DFT results

We ran r2SCANh on In2Ga3P4As [R3m] and found that its calculated energy gap is 1.17 eV.

We ran HSE06 on NaLu2NbO6 [R3] (R3 order with 75% unlike pairs) and found that its volume is 13.1 Å³ per atom.

When Nb3Ir3Ge2Si [P-62m] is calculated with PBEsol (remark: doubtful: the average over energy may be far from the value at the Fermi level itself, and can even change the other way), the density of states N(E) averaged over approximately EF ± 0.2 eV is 0.924 states/eV per atom.

When HfZrPtCo [F-43m, No. 216] is calculated with r2SCAN, the θD from elastic constants is 249.8 K.

When La2Ni3 [Cmce, No. 64] (+1% uniaxial strain along [001]) is calculated with LDA, the density of states N(E) averaged over approximately EF ± 0.2 eV is 0.834 states/eV per atom, the strain-induced change in total energy is 0.257 meV/atom and the stress along the uniaxial loading direction (positive for tension) is 0.464 GPa.

We ran r2SCAN on In2YAl2N5 [I-4m2] and found that its hole conductivity effective mass (directional harmonic mean) is 0.772 m0.

We ran r2SCAN+D3(BJ) on Hf2STe3 [C2/m, No. 12] and found that its unit cell dimension a is 17.54 Å, its lattice parameter b is 3.882 Å, its c is 13.38 Å, its theoretical density is 7.081 g/cc, its nearest-neighbor distance averaged over all atoms is 2.692 Å and its conventional unit cell angle β is 127.4 °.

We ran rev-vdW-DF2 on Cd2SnS3 [C2/m, No. 12] (C2/m order) (remark: doubtful: it includes the strain energy of another functional's geometry) and found that its configurational energy (Immm ordering taken as zero) is -10.17 meV/atom.